First-principles data

Task: estimate the r2SCAN meta-GGA result for cleavage through a sheet of Mo on Cu sites in the (100) plane of Cu in Fm-3m (3.92 Mo per nm² or 1 per 4 primitive cells of the plane, neutral cell, cut between atomic planes 1.79 Å apart, with Mo in the crystal before cleaving) (remark: estimated from the stress that remains).
Answer: sheet-normal dilatation 0.17 angstrom